{"compound": "H-covered Si(001)-2×1, strained by +1.5% in its plane", "system": "neutral Ge atom on Si's site, periodic surface cell, 2.44 nm²", "method": "rev-vdW-DF2//r2SCAN+rVV10", "remark": "r2SCAN+rVV10 missed its lab check", "segregation energy from the ninth atomic layer to the top atomic layer (negative if favourable) [eV]": 0.09, "segregation energy from the ninth atomic layer to the second atomic layer (negative if favourable) [eV]": -0.03, "segregation energy from the ninth atomic layer to the third atomic layer (between the dimer rows) (negative if favourable) [eV]": -0.05, "segregation energy from the ninth atomic layer to the third atomic layer (under a dimer row) (negative if favourable) [eV]": 0.03, "segregation energy from the ninth atomic layer to the fourth atomic layer (between the dimer rows) (negative if favourable) [eV]": -0.04, "segregation energy from the ninth atomic layer to the fourth atomic layer (under a dimer row) (negative if favourable) [eV]": 0.04}
{"compound": "H-covered Si(001)-2×1, strained by +3.0% in its plane", "system": "neutral As atom on Si's site, periodic surface cell, 2.51 nm²", "method": "rev-vdW-DF2//r2SCAN+rVV10", "remark": "r2SCAN+rVV10 missed its lab check", "segregation energy from the ninth atomic layer to the top atomic layer (negative if favourable) [eV]": 0.24, "segregation energy from the ninth atomic layer to the second atomic layer (negative if favourable) [eV]": -0.06, "segregation energy from the ninth atomic layer to the third atomic layer (between the dimer rows) (negative if favourable) [eV]": 0.10, "segregation energy from the ninth atomic layer to the third atomic layer (under a dimer row) (negative if favourable) [eV]": -0.10, "segregation energy from the ninth atomic layer to the fourth atomic layer (between the dimer rows) (negative if favourable) [eV]": 0.06, "segregation energy from the ninth atomic layer to the fourth atomic layer (under a dimer row) (negative if favourable) [eV]": -0.03}
{"compound": "Cl-covered Ge(001)-2×1", "system": "neutral P atom on Ge's site, 1.28 nm² cell", "method": "r2SCAN+rVV10", "remark": "this method missed its lab check", "segregation energy from the ninth atomic layer to the top atomic layer (negative if favourable) [eV]": 0.21, "segregation energy from the ninth atomic layer to the second atomic layer (negative if favourable) [eV]": -0.25, "segregation energy from the ninth atomic layer to the third atomic layer (between the dimer rows) (negative if favourable) [eV]": 0.08, "segregation energy from the ninth atomic layer to the third atomic layer (under a dimer row) (negative if favourable) [eV]": -0.23, "segregation energy from the ninth atomic layer to the fourth atomic layer (between the dimer rows) (negative if favourable) [eV]": 0.01, "segregation energy from the ninth atomic layer to the fourth atomic layer (under a dimer row) (negative if favourable) [eV]": -0.17}
{"compound": "hydrogen-terminated Si(001)-2×1 surface with an in-plane strain of −3.0%", "system": "neutral Sb atom on Si's site, slab area 2.22 nm² per cell", "method": "r2SCAN+rVV10", "remark": "this method missed its lab check; a state is metallic, and so sensitive to the k-mesh", "segregation energy from the ninth atomic layer to the top atomic layer (negative if favourable) [eV]": 0.32, "segregation energy from the ninth atomic layer to the second atomic layer (negative if favourable) [eV]": 0.02, "segregation energy from the ninth atomic layer to the third atomic layer (between the dimer rows) (negative if favourable) [eV]": 0.02, "segregation energy from the ninth atomic layer to the third atomic layer (under a dimer row) (negative if favourable) [eV]": 0.08, "segregation energy from the ninth atomic layer to the fourth atomic layer (between the dimer rows) (negative if favourable) [eV]": -0.06, "segregation energy from the ninth atomic layer to the fourth atomic layer (under a dimer row) (negative if favourable) [eV]": 0.14}
{"compound": "Ge(001)-2x1:Cl", "system": "neutral Sb atom on Ge's site, periodic surface cell, 1.28 nm²", "method": "RPBE//r2SCAN+rVV10", "remark": "r2SCAN+rVV10 missed its lab check", "segregation energy from the ninth atomic layer to the top atomic layer (negative if favourable) [eV]": 0.16, "segregation energy from the ninth atomic layer to the second atomic layer (negative if favourable) [eV]": -0.19, "segregation energy from the ninth atomic layer to the third atomic layer (between the dimer rows) (negative if favourable) [eV]": -0.05, "segregation energy from the ninth atomic layer to the third atomic layer (under a dimer row) (negative if favourable) [eV]": -0.21, "segregation energy from the ninth atomic layer to the fourth atomic layer (between the dimer rows) (negative if favourable) [eV]": -0.13, "segregation energy from the ninth atomic layer to the fourth atomic layer (under a dimer row) (negative if favourable) [eV]": -0.11}
{"compound": "H-covered Si(001)-2×1, strained by +3.0% in its plane", "system": "neutral C atom on Si's site, periodic surface cell, 2.51 nm²", "method": "r2SCAN+rVV10", "remark": "this method missed its lab check", "segregation energy from the ninth atomic layer to the top atomic layer (negative if favourable) [eV]": -1.09, "segregation energy from the ninth atomic layer to the second atomic layer (negative if favourable) [eV]": -0.41, "segregation energy from the ninth atomic layer to the third atomic layer (between the dimer rows) (negative if favourable) [eV]": 0.56, "segregation energy from the ninth atomic layer to the third atomic layer (under a dimer row) (negative if favourable) [eV]": -0.64, "segregation energy from the ninth atomic layer to the fourth atomic layer (between the dimer rows) (negative if favourable) [eV]": 0.32, "segregation energy from the ninth atomic layer to the fourth atomic layer (under a dimer row) (negative if favourable) [eV]": -0.45}
{"compound": "Si(001)-2x1:Cl", "system": "neutral Al atom on Si's site, periodic surface cell, 2.36 nm²", "method": "RPBE//r2SCAN+rVV10", "remark": "r2SCAN+rVV10 missed its lab check", "segregation energy from the ninth atomic layer to the top atomic layer (negative if favourable) [eV]": -0.75, "segregation energy from the ninth atomic layer to the second atomic layer (negative if favourable) [eV]": -0.03, "segregation energy from the ninth atomic layer to the third atomic layer (between the dimer rows) (negative if favourable) [eV]": -0.25, "segregation energy from the ninth atomic layer to the third atomic layer (under a dimer row) (negative if favourable) [eV]": 0.07, "segregation energy from the ninth atomic layer to the fourth atomic layer (between the dimer rows) (negative if favourable) [eV]": -0.16, "segregation energy from the ninth atomic layer to the fourth atomic layer (under a dimer row) (negative if favourable) [eV]": 0.08}
{"compound": "2×1-reconstructed silicon (001) surface passivated with hydrogen", "system": "neutral N atom on Si's site, slab area 2.36 nm² per cell", "method": "HSE06-D3(BJ)//r2SCAN+rVV10", "remark": "r2SCAN+rVV10 missed its lab check; includes a rearrangement of the surface; its electronic state is in doubt", "segregation energy from the ninth atomic layer to the top atomic layer (negative if favourable) [eV]": -0.81}